Calculated properties

DLPNO-CCSD(T)/CBS//B3LYP-D4 plus ωB97M-V/SMD solvation run on aqueous In(OH)2(H2O)-AsH2 + HBr reaction (In–As cleavage, InAs cluster model), 1 M pre-complexed etchant, +3 explicit H2O, new metal-ligand bond forms first (remark: this method missed its lab check; includes the metal's uptake of water; the metal may hold too few waters) finished: ΔG of TS1 for In-Br bond formation at 25 °C with respect to the separate reactants = -37.2 kJ/mol, Gibbs free energy change at 25 °C from the separated reactants to the second intermediate, with the bond intact and a new non-water ligand on the metal center = -20.3 kJ/mol, ΔGPC relative to isolated reactants (T = 25 °C) = -27.6 kJ/mol
PBE0-D3(BJ)/SMD//B3LYP-D4 run on the aqueous cleavage of the Si-O bond of Si(OH)F2-OSiH3 (a cluster model of SiO2) by F⁻, 4 further explicit waters, etchant at 1 mol/L, associative path (remark: this method missed its lab check; in ωB97M-V/SMD it lies below a neighboring minimum, so is no barrier from that side; the vibrations don't confirm a saddle) finished: ΔG of TS1 for Si-F bond formation at 25 °C with respect to the separate reactants = 16.9 kJ/mol
PBE0-D3(BJ)/SMD//B3LYP-D4 run on wet-chemical oxidation of the Ga-As bond in GaAs (Ga(OH)2(H2O)-AsH2 cluster) by aqueous H2O2 containing H3O⁺, stepwise oxidation mechanism, with 3 additional explicit waters, etchant as a preformed complex at 1 M (remark: this method missed its lab check; includes the metal's uptake of water; the metal may hold too few waters) finished: Gibbs energy of activation for TS1 measured from the separated reactants (Ga-O formation and H transfer, 25 °C) = 6.2 kJ/mol, relative Gibbs energy ΔG of the intermediate (bond uncleaved, incoming non-water group bound to the metal, 25 °C, separated reactants as zero) = -41.1 kJ/mol, Gibbs energy of the second transition state relative to the separated reactants (Ga-O forms, As-O forms, Ga-As breaks, O-O breaks and 2 H transfers, 25 °C) = 54.0 kJ/mol
ωB97M-V/SMD//B3LYP-D4 run on the aqueous cleavage of the Si-N bond of Si(NH2)3-N(CH3)SiH3 (a cluster model of SiCN) by HF with H3O⁺, 3 further explicit waters, etchant at 1 mol/L, its parts already together, associative path (remark: this method missed its lab check; no saddle was found, so a constrained structure stands in for it) finished: ΔG of TS1 for Si-O bond formation at 25 °C with respect to the separate reactants = -31.3 kJ/mol
ωB97M-V/C-PCM//B3LYP-D4 run on SiF3-Ge(SiH3)3 + HO2⁻ reaction in aqueous solution (Si–Ge bond oxidation, SiGe cluster model), 3 additional explicit water molecules, 1 M etchant, stepwise oxidation (remark: this method missed its lab check; no saddle was found, so a constrained structure stands in for it) finished: ΔG of TS1 for Si-O bond formation at 25 °C with respect to the separate reactants = 20.5 kJ/mol
ωB97M-V/SMD//B3LYP-D4 run on aqueous cleavage of the Si-O bond of Si(C(CH3)3)(OH)2-OSiH3 (a cluster model of a low-k film or a silane's monolayer) by water (helped by H3PO4), extra explicit waters: 3, etchant: 1 M, mechanism: associative (remark: this method missed its lab check; in ωB97M-V/SMD it lies below a neighboring minimum, so is no barrier from that side) finished: ΔG(separated reactants → TS1) for Si-O formation with 2 H transfers at 25 °C = 105.8 kJ/mol
ωB97M-V/C-PCM//B3LYP-D4 run on cleavage of the Si-H bond of Si(GeH3)3-H (a cluster model of SiGe) by HF2⁻ with NH4⁺ in aqueous solution, associative mechanism, 3 additional explicit waters, preformed etchant complex at 1 mol/L (remark: this method missed its lab check; no saddle was found, so a constrained structure stands in for it) finished: Gibbs energy of activation for TS1 measured from the separated reactants (Si-F formation and H transfer, 25 °C) = 77.3 kJ/mol
ωB97M-V/C-PCM//B3LYP-D4 run on Si(SiH3)F2-H cluster (silicon model) with its Si-H bond oxidized by H2O2 and HF in aqueous solution, stepwise oxidation mechanism, with 3 additional explicit waters, etchant as a preformed complex at 1 M (remark: this method missed its lab check; in ωB97M-V/SMD it lies below a neighboring minimum, so is no barrier from that side) finished: Gibbs energy of activation for TS1 measured from the separated reactants (Si-O formation and H transfer, 25 °C) = 42.5 kJ/mol
PBE0-D3(BJ)/SMD//B3LYP-D4 run on aqueous cleavage of the Sn-O bond of Sn(CH3)(OH)2-OSn(OH)2CH3 (a cluster model of a tin-oxo resist) by acetic acid, 3 additional explicit water molecules, 1 M etchant, pathway in which the metal first binds the incoming group (remark: this method missed its lab check; the vibrations don't confirm a saddle; includes the metal's uptake of water; the metal may hold too few waters; forms with a further bridge, which can be much lower, were left out) finished: Gibbs energy of activation for TS1 measured from the separated reactants (Sn-O formation and H transfer, 25 °C) = -5.3 kJ/mol
LC-ωPBE-D3(BJ)/SMD//B3LYP-D4 run on Si-Si scission by OH⁻(aq) (Si model cluster: Si(SiH3)F2-SiH3), extra explicit waters: 6, etchant: 1 M, mechanism: associative (remark: this method missed its lab check; in ωB97M-V/SMD it lies below a neighboring minimum, so is no barrier from that side) finished: Gibbs energy of activation for TS1 measured from the separated reactants (Si-O formation and H transfer, 25 °C) = 16.1 kJ/mol
ωB97M-V/SMD//B3LYP-D4 run on aqueous cleavage of the Si-O bond of Si(OH)3-OH by acetic acid, extra explicit waters: 3, etchant: 1 M, mechanism: associative (remark: this method missed its lab check; no saddle was found, so a constrained structure stands in for it) finished: ΔG of TS1 for Si-O bond formation at 25 °C with respect to the separate reactants = 69.8 kJ/mol
ωB97M-V/C-PCM//B3LYP-D4 run on aqueous oxidation of the Si-Sb bond of SiF3-SbH2 (a cluster model of antimony-doped silicon) by HO2⁻, 3 additional explicit water molecules, 1 M etchant, stepwise oxidation (remark: this method missed its lab check; no saddle was found, so a constrained structure stands in for it) finished: ΔG of TS1 for Si-O bond formation at 25 °C with respect to the separate reactants = 22.9 kJ/mol